DFT results

Formula & Space group & System & Theory & Remark & Electron effective mass m* [m_e] \\
\hline
MgVO3 & Cmcm & -1% biaxial strain in the (010) plane & GGA-PBEsol & doubtful & 2.20 \\
Li2BaSiO4 & I-42m & -2% biaxial strain in the (100) plane & TASK & doubtful & 1.42 \\
BiPb$_{2}$TaO$_{6}$ & I4/m & - & r²SCAN & - & 0.41 \\
Ba$_{2}$TiSnO$_{6}$ & P4/mmm & +5.4% [001]/[110] shear strain & GGA-PBEsol & - & 0.40 \\
C9H8BrNO2 & P-1 & at 6 GPa & HSE06+D3 & doubtful & 3.45 \\
KInPo & P2$_{1}$/m & - & MVS & - & 0.20 \\
NaAg$_{3}$HfTe$_{4}$ & P-43m & - & GGA-PBEsol & - & 0.60 \\
Cs2NiBrCl5 & I4mm & +2.4% biaxial strain in the (001) plane & r²SCAN & doubtful & 1.10 \\
Mg3Zn3Se4Te2 & P3m1 & on the lattice of Mg3Cd3Se4Te2 & GGA-PBEsol & - & 0.10 \\
Ca2TeF2 & P-3m1 & -1% biaxial strain in the (11-20) plane & LDA & - & 0.54 \\
Cu$_{2}$GaAlS$_{4}$ & I-4 & ε_[110] = -1.5%, uniaxial & GGA-PBEsol & - & 0.18 \\
Ti$_{3}$Si$_{4}$C$_{7}$ & R3m & +2.4% isotropic strain within the (0001) plane & HLE16 & doubtful & 1.01 \\
BaPbTeO6 & P312 & - & TASK & - & 0.65 \\
C$_{3}$BrN & P2$_{1}$/m & at a pressure of 3 GPa & rev-vdW-DF2 & - & 0.79 \\
GeS2 & P21/c & on the lattice of SiS2 & rev-vdW-DF2 & - & 0.58 \\
ZnPbSeTe & P3m1 & - & SCAN & - & 0.45 \\